Task: estimate the revPBE result for a (001) slab of As1 Fe2 S2 Sb1 (P$\bar{1}$, #2) (film 10.8 angstroms in thickness) (remark: doubtful: it includes the strain energy of another functional's geometry).
Answer: surface energy per unit area 0.84 J m⁻²